Computed values

formula & symmetry & system & functional & remark & result \\
\hline
Cu3Au-type Pt₃Ti & - & under uniaxial strain of -1% in the [111] direction & WC & - & DOS near EF (about ±0.2 eV) 0.435 states/eV per atom; average band velocity magnitude at EF 2.516 10⁵ m/s \\
LaAg2Al2 & I4/mmm & at 1.5 GPa & LAK & - & DOS near EF (about ±0.2 eV) 0.540 states/eV per atom \\
Sc2CoPd & P4/mmm & - & r2SCAN+SOC & - & DOS near EF (about ±0.2 eV) 0.380 states/eV per atom; maximum local spin moment 1.394 μB; largest single-atom μ_orb (magnitude) 0.043 μB \\
monoclinic AgHgMg₂Zn₂ & C2/m & under biaxial strain of +2.25% in the (001) plane, other dimensions fixed & DFT (PBEsol) & - & DOS near EF (about ±0.2 eV) 0.283 states/eV per atom; average in-plane normal stress (+ tensile, − compressive) 3.719 GPa \\
trigonal MoPt₂Se₄Te₂ & P-3m1 & - & r2SCAN+rVV10 & - & DOS near EF (about ±0.2 eV) 0.309 states/eV per atom; spin polarisation of the electronic states near the Fermi level 60.50 %; maximum local spin moment 2.185 μB \\
W3Ti & Pm-3n & - & OFR2 & - & DOS near EF (about ±0.2 eV) 1.063 states/eV per atom \\
cubic Gd₃OSc & Pm-3m & (001) in-plane biaxial strain of -1.2% & r2SCAN meta-GGA & not the ground state & DOS near EF (about ±0.2 eV) 0.891 states/eV per atom; spin polarisation of the electronic states near the Fermi level 11.83 %; maximum local spin moment 7.264 μB; strain energy per atom 2.263 meV per atom; average in-plane normal stress (+ tensile, − compressive) -1.213 GPa \\
tetragonal BIn₂LaPt₂ & P4/mmm & - & r2SCAN meta-GGA & - & DOS near EF (about ±0.2 eV) 0.574 states/eV per atom \\
tetragonal LaNi₂P₂ & I4/mmm & - & DFT-LDA & - & DOS near EF (about ±0.2 eV) 0.359 states/eV per atom \\
tetragonal GdNSn & P4/nmm & at p = 2 GPa & optB86b-vdW+U & - & DOS near EF (about ±0.2 eV) 0.503 states/eV per atom; spin polarisation of the electronic states near the Fermi level 7.24 %; maximum local spin moment 6.826 μB \\
trigonal TiVW & P3m1 & - & TM & - & DOS near EF (about ±0.2 eV) 1.238 states/eV per atom; average band velocity magnitude at EF 2.792 10⁵ m/s \\
Nb2Pb & I4/mmm & - & r2SCAN meta-GGA & - & DOS near EF (about ±0.2 eV) 0.403 states/eV per atom; average band velocity magnitude at EF 4.661 10⁵ m/s \\
orthorhombic Ir₃Zn & Cmmm & - & HSE12 & - & DOS near EF (about ±0.2 eV) 0.547 states/eV per atom; average band velocity magnitude at EF 6.290 10⁵ m/s \\
orthorhombic Hf₂Mo & Cmcm & - & DFT (PBEsol) & - & DOS near EF (about ±0.2 eV) 1.159 states/eV per atom \\
tetragonal AgAu₅ & P4/mmm & - & optB88-vdW & - & DOS near EF (about ±0.2 eV) 0.305 states/eV per atom \\
Lu2CS & P63/mmc & - & DFT-LDA & - & DOS near EF (about ±0.2 eV) 0.088 states/eV per atom \\